DFT results

## K<sub>4</sub>Cu<sub>3</sub>Zn<sub>4</sub>Ge<sub>3</sub>As<sub>13</sub> (R3, no. 146)
r²SCAN results
magnetization M: 0.0 μB/atom

## BeO (Pnma, no. 62), temperature: 300, grain: 20
r²SCAN+rVV10 results
lattice thermal conductivity along [001] at room temperature obtained by solving the BTE with r2SCAN force constants: 87.14 W m⁻¹ K⁻¹
expt.: BeO (wurtzite, P63mc): thermal conductivity = 250 W/(m K) (ceramic)

## MgNiO2 (Imma)
r²SCAN+U results
shear modulus: 123 GPa
E: 303 GPa

## Fe<sub>3</sub>O<sub>2</sub>(O<sub>2</sub>)<sub>3</sub> (R-3m, no. 166)
r²SCAN, with independent particles results
imaginary refractive index k of the film at 193 nm: 0.80
real part of the film's complex refractive index at 193 nm: 1.38

## ZrRhSn (Cm, no. 8)
r²SCAN results
formation energy per atom: -0.8 eV atom⁻¹

## SrCu<sub>2</sub>SiTe<sub>4</sub> (I-42m, no. 121)
HSE06+D3 results
magnetization M: 0.0 μB/atom

## ZrSiSe (P4/nmm, no. 129)
r²SCAN results
magnetization M: 0.0 μB/atom

## Na<sub>6</sub>Ni<sub>3</sub>Si<sub>34</sub> (R-3m, no. 166), no spin
HSE results
formation energy per atom: 0.0 eV atom⁻¹

## (As<sub>2</sub>)(S<sub>6</sub>)<sub>2</sub>(As<sub>4</sub>O<sub>6</sub>)<sub>2</sub> (R-3m, no. 166), (01-15) surface plane
r²SCAN+rVV10 results
VBM depth below vacuum: 6.2 eV

## MnTiO<sub>3</sub> (Pnma, no. 62), (120) surface plane
r²SCAN+U results
surface energy σ: 1.2 J/m^2

## LiNi7O8 (P-1)
r²SCAN results
remark: the magnetic order is undecided
maximum local moment m<sub>max</sub>: 1.59 Bohr magnetons
saturation magnetisation μ_0M_s: 0.00 T
absolute spin polarisation at the Fermi level: 0.00 %
magnetic energy difference ΔE = E<sub>other</sub> − E<sub>FM</sub> (lowest-energy other order): -88 meV per magnetic atom

## Li<sub>2</sub>MgSi (F-43m, no. 216)
r²SCAN results
B<sub>0</sub>: 47 GPa

## CuAu-type In<sub>0.5</sub>Ga<sub>0.5</sub>P
ensemble Monte Carlo (on r²SCAN's valleys corrected by HSE06) results
drop in electron drift velocity from its peak to its value at twice the peak field: 10 %
peak electron drift velocity: 1.78 10⁷ cm/s
field E at which electron v<sub>d</sub> reaches 90% of v<sub>max</sub>: 8.8 kV/cm
longitudinal electron mobility (∥ E, Monte Carlo): 3400 cm²/(V s)
average energy per electron in an electric field of 100 kV/cm: 0.578 eV
average electron velocity over the first 50 nm at 100 kV/cm: 3.56 10⁷ cm/s

## ThZnSbN (P4/nmm)
r²SCAN results
volume: 21 Å³ per atom

## monoclinic Co<sub>4</sub>Al<sub>13</sub> (C2/m, no. 12), (11-2) surface plane, no spin
r²SCAN results
surface energy σ: 1.5 J/m^2

## Zn2InAsSe2 (Imm2), temperature: 300
r²SCAN+rVV10 results
largest eigenvalue of κ<sub>lat</sub> (r2SCAN, phonon BTE, T = 300 K): 10.94 W m⁻¹ K⁻¹
Tr(κ<sub>L</sub>)/3 of the isotopically pure material at room temperature (BTE, r2SCAN functional): 10.73 W m⁻¹ K⁻¹
relative weight of four-phonon processes in the scattering of heat-conducting phonons at room temperature (r2SCAN Boltzmann transport): 13.1 %
Λ<sub>50</sub> at room temperature (phonon BTE, r2SCAN): 159.8 nm
κ<sub>ph</sub>,a (300 K, r2SCAN BTE): 10.94 W m⁻¹ K⁻¹
b-axis κ<sub>l</sub> at room temperature obtained by solving the BTE with the r²SCAN functional: 10.84 W m⁻¹ K⁻¹

## PtSi2P2 (C2/c)
r²SCAN results
volume: 17 Å³ per atom

## K<sub>2</sub>GeH<sub>2</sub> (P-1, no. 2)
r²SCAN results
remark: the magnetic order is undecided
maximum local moment m<sub>max</sub>: 0.01 Bohr magnetons
saturation magnetisation μ_0M_s: 0.02 T
absolute spin polarisation at the Fermi level: 33 %

## ordered Hf<sub>0.5</sub>Ti<sub>0.5</sub>N (P6<sub>3</sub>/mmc, no. 194)
r²SCAN results
shear modulus: 186 GPa
E: 457 GPa

## KScSiS<sub>4</sub> (C2/m, no. 12)
HSEsol, of the electrons alone, at long wavelengths results
optical anisotropy Δn: 0.313
real part of the refractive index: 2.057

## Y<sub>2</sub>Hf<sub>3</sub>O<sub>9</sub> (P-1, no. 2)
r²SCAN results
static ε<sub>r</sub>: 23

## LiFeAl4O8 (F-43m)
r²SCAN+U results
magnetization M: 0.0 μB/atom

## CaCuGe<sub>3</sub> (P2/m, no. 10)
r²SCAN results
formation energy per atom: -0.3 eV atom⁻¹

## BaTe<sub>2</sub>O<sub>4</sub>F<sub>2</sub>·H<sub>2</sub>O (C2/c, no. 15)
r²SCAN+rVV10 results
calculated lowest direct bandgap: 4.20 eV

## ScIn5O8 (R-3m)
r²SCAN+rVV10 results
B<sub>0</sub>: 148 GPa

## BiP<sub>2</sub>O<sub>6</sub> (Ccce, no. 68)
r²SCAN+rVV10 results
formation energy per atom: -2.1 eV atom⁻¹

## Cu2WS4 (P-42c)
r²SCAN+rVV10 results
calculated lowest direct bandgap: 1.66 eV

## ordered InAs<sub>0.75</sub>P<sub>0.25</sub> (Pmm2, no. 25)
r²SCAN, of the electrons alone, at long wavelengths results
optical anisotropy Δn: 0.021
real part of the refractive index: 3.474

## Sn<sub>2</sub>SbAs<sub>2</sub> (R-3m, no. 166)
r²SCAN results
charge-current spin polarization P<sub>j</sub> (majority spin positive): 0.00 %
lowest plasma frequency ω<sub>p</sub> along any direction: 7.53 eV
largest principal value of the plasma frequency tensor: 8.38 eV
ρ<sub>0λ</sub>: 10.1 10⁻¹⁶ Ω m²
ρλ along the best axis: 9.3 10⁻¹⁶ Ω m²
ρλ along the worst axis: 10.5 10⁻¹⁶ Ω m²

## GaSiO<sub>2</sub>N (C2/m, no. 12), temperature: 300, bands: hse06, carriers: electrons, doping: 19
phonons at Γ and the response to a field (r²SCAN) results
static dielectric constant used in AMSET: 10.1
effective polar phonon energy: 89 meV

## Mg<sub>2</sub>TaN<sub>3</sub> (Cmc2<sub>1</sub>, no. 36)
r²SCAN results
hydrostatic piezoelectric charge coefficient: 6.1 pC/N
minimum principal converse piezoelectric coefficient d with the field along the polar axis: -11.3 pC/N
maximum shear-mode piezoelectric charge coefficient: 28.4 pC/N
k²_max (thickness-shear mode): 22.1 %

## As<sub>2</sub>TeO<sub>8</sub> (P2<sub>1</sub>/c, no. 14)
r²SCAN+rVV10 results
magnetization M: 0.0 μB/atom